{"compound": "SrMnP", "space_group": "P4/nmm", "method": "DFT-HSE06", "density of states within about 0.4 eV of the Fermi level [states/eV per atom]": 0.357, "spin polarisation near the Fermi level [%]": -30.38, "largest spin moment on one atom [μB]": 2.333}
{"compound": "CaCoSb2", "space_group": "P4/nmm, tetragonal", "system": "substitutional gold impurity at the cobalt site (Au_{Co}), on 1 of 8 sublattice sites", "method": "DFT-PBEsol", "remark": "doubtful", "density of states within about 0.4 eV of the Fermi level [states/eV per atom]": 0.587, "net spin moment of the cell [μB]": 5.277}